Computed values

Calculations on ordered Zn₀.₅Cd₀.₅SnO₃ (R32) with LDA (remark: doubtful: it includes the strain energy of another functional's geometry) yield a formation energy referenced to the R3̄c phases of CdSnO₃ and ZnSnO₃ of 20.38 meV/atom.